r2SCAN meta-GGA run on amorphous gallium-zinc oxide (5:1 Ga:Zn), O atom (bonded to 2 Ga and 1 Zn; 2.39 Å from the defect) at an O vacancy with one H 2.2 Å away (charge -1; as H on metal; the missing O was bonded to 2 Ga and 1 Zn; the metals nearest to the vacant site are Ga at 1.4 Å, Ga at 1.6 Å, Zn at 2.4 Å, Ga at 2.7 Å and Zn at 3.1 Å) (remark: such values missed their lab check; a learned potential made the glass; metals trap two of the electrons) finished: quadrupole coupling C_Q of ¹⁷O = 5.72 MHz, field-gradient asymmetry η = 0.53
r2SCAN+rVV10 run on amorphous InGaZnO₄ with 6.9 OH/nm², band of the Ga-O stretch of OH bonded to Ga (one mode per cell) at the reacting site after the step O-SiH2(NHtBu)* + H2O → O-SiH2(OH)* + tBuNH2 (earlier: SiH2(NHtBu)2 binds at O-H and loses NHtBu as tBuNH2), cell area 1.2 nm² (remark: one small patch, and a learned potential made the glass; the product may have lower forms) finished: mean length of the stretching bonds = 1.822 Å, Cartesian force constant between the bond's two atoms (along the bond) = 16.6 eV/Å²
HSE06 hybrid DFT run on monoclinic ZrO₂ (P2₁/c), Sr-F pair (Sr_Zr–F_O), lowest-energy configuration for each charge state (remark: it may have changed its form; not checked against measurements) finished: change in formation energy at -2% biaxial strain in the (001) plane (charge -1, Fermi level at the valence band top) = 460 meV
PBEsol ΔSCF on r2SCAN+rVV10 geometries run on clean (110) surface of molybdenum, surface Mo atom (bonded to 10 Mo, and to C and Co of the adsorbate; level with the adsorbate-free surface's top heavy atom) beside the adsorbed product of the step CCTBA → CO* + C11H10Co2O5* (CCTBA dissociates at its Co-C bond), adsorbate coverage of 0.89 per nm² (remark: its lab check passed, but had no case like this; the product may have lower forms) finished: core-level Mo 3d5/2 binding energy (from the Fermi level, calibrated to one measured line) = 227.76 eV, core-level Mo 3d5/2 binding-energy shift (relative to the substrate's own line) = -0.13 eV
r2SCAN with half a core hole run on amorphous indium-gallium oxide (1:1 In:Ga), O atom (neighbours Ga at 1.89 Å (which has 4 O), Ga at 1.89 Å (4 O), Ga at 1.98 Å (5 O)), sample 7, generated by quenching, no defect introduced, smeared by 1 eV, energy axis anchored to the peak position measured for ZnO (remark: such values missed their lab check; a learned potential made the glass) finished: onset of the O K-edge absorption (where the cross-section reaches 0.25 Mb) = 532.68 eV, centroid of the O K-edge absorption (over 528 to 548 eV) = 539.01 eV, peak energy of the O K-edge absorption (1st of 3 peaks) = 535.6 eV, peak energy of the O K-edge absorption (2nd of 3 peaks) = 538.3 eV, peak energy of the O K-edge absorption (3rd of 3 peaks) = 540.2 eV
PBEsol on r2SCAN geometries run on HfN (Fm3̄m), vacancy-mediated migration of Os, substitutional on the Hf site, paired with V_Hf (remark: not checked against measurements) finished: solute-vacancy binding energy (positive if they attract) = 0.49 eV
DFT (PBEsol) run on rock salt MgO, Re substituting for Mg (Re_Mg), net charge: +2, number of unpaired electrons: 3 finished: on-site force constant of Re (in any direction) = 35.3 eV/Å²
HSE06 hybrid DFT run on bixbyite In₂O₃, O-Ga pair (Oᵢ–Ga_In), charge +1, spin 1/2, on the In site with 6 O at a mean 2.19 Å, about C1 symmetry, nucleus: In with 5 O at 2.07 to 2.20 Å, 2.96 Å from the atom with the most spin finished: quadrupole coupling eQVzz/h of ¹¹⁵In = -141 MHz, field-gradient asymmetry η = 0.82, net spin on the atom (in its Voronoi cell) = 0.002 electrons, net d spin on the atom (in its PAW sphere) = 0.003 electrons